DFT results

LAK on r²SCAN geometries gives an In atom (bonded to 6 O at 2.10 to 2.23 Å) in a-InGaZnO4 (cooling rate 3 K/ps) (quenched structure 5, no defects) (remark: such values missed their lab check, which had only other elements; a learned potential made the glass) a ¹¹⁵In nuclear quadrupole coupling constant (C_Q) of -139 MHz.